Calculations on the (101̄) As₂Se₃ surface (C2/m) with r²SCAN+D4 (remark: perhaps lowered by a distortion) yield a surface energy of 0.18 J/m².
With DFT (r2SCAN), we obtain for the (311) MnFe₅ surface (F4̄3m) a surface energy of 2.09 J/m².
With r²SCAN+rVV10, we obtain for the (110) MgZnS₂ surface (I4̄2d) a surface energy of 0.72 J/m².
With DFT (r2SCAN), we obtain for the (201) Ba₆Bi₂O₁₁ surface (P1) (remark: may be polar) a surface energy of 0.78 J/m².